Calculated properties

According to HSE06+D3(BJ), a two-dimensional structure of NbWS3Se in P2_1/m, No. 11 (1 layer) has a calculated bandgap of 0.00 eV.